DFT results

compound	system	method	remark	result
Si(100)-(2×1), with one Cl on each dimer atom	etch step (*Si)2(*SiCl)Si• + SF6(g) → (*Si)2(*SiCl)SiF + SF5(g) (the dangling bond taking F from SF6), 1.18 nm² cell	transition-state theory on rev-vdW-DF2//r2SCAN+rVV10	r2SCAN+rVV10 missed its lab check on barriers; semilocal DFT tends to lower or remove radicals' barriers	log10 of the elementary-step rate per free surface site in s⁻¹ from the gas at p = 1 Torr and T = 250 °C 4.5; log10 of the elementary-step rate per free surface site in s⁻¹ from the gas at p = 1 Torr and T = 600 °C 4.4
amorphous Si3N4 slab bearing 4.3 NH2 and 4.3 NH per square nanometer of surface	etch step (*N)3Si(NH2) + H2O(g) → (*N)2Si(NH2)(OH) + *NH (H2O breaking the Si-N back bond), reacting Si initially has N nearest neighbors at 1.72, 1.75, 1.77 and 1.77 Å and loses its bond to the one at 1.77 Å, 1.16 nm² cell	transition-state theory on HSE06-D3(BJ)//r2SCAN+rVV10	r2SCAN+rVV10 missed its lab check on barriers; a lower path may exist; its edge-sharing tetrahedra may be unusually reactive; one patch of a glass that a learned potential made; one site of one small amorphous model; the surface is metastable, as it has a lower form	log10 of the elementary-step rate per free surface site in s⁻¹ from the gas at p = 1 Torr and T = 25 °C -28.5; log10 of the elementary-step rate per free surface site in s⁻¹ from the gas at p = 1 Torr and T = 250 °C -15.7; log10 of the elementary-step rate per free surface site in s⁻¹ from the gas at p = 1 Torr and T = 600 °C -8.8; base-10 logarithm of the first-order rate constant in s⁻¹ for reaction of the adsorbed reactant at 25 °C -28.1; base-10 logarithm of the first-order rate constant in s⁻¹ for reaction of the adsorbed reactant at 250 °C -11.0; base-10 logarithm of the first-order rate constant in s⁻¹ for reaction of the adsorbed reactant at 600 °C -1.9